O8 Si1 Sn3 [R-3], +2.4% biaxial strain in the (0001) plane, other dimensions held by PBEsol (remark: doubtful) -> computed Eg 0.80 eV
CsRbMnCl4 [I4mm], spins alternating (101) planes by PBE0 -> computed Eg 5.59 eV